Calculations on the gas-phase metathesis [CoCl2(tmeda)] + BH3 → [CoHCl(tmeda)] + BH2Cl (tmeda: tetramethylethylenediamine) with ωB97X-D3(BJ) yield a ΔrS(298 K, 1 bar) of 25.0 J/(mol K) and a reaction zero-point energy change ΔE_ZPE of -2.3 kJ mol⁻¹.
Calculations on Zn-Si co-doped h-BN-like AlN (4.17% Zn, 4.17% Si of cation sites), constrained to be planar (zero pressure, one Al44Zn2Si2N48 SQS) with r2SCAN+rVV10 (remark: not checked against measurements) yield an a-axis lattice parameter of 3.286 Å and a unit-cell parameter c of 4.155 Å.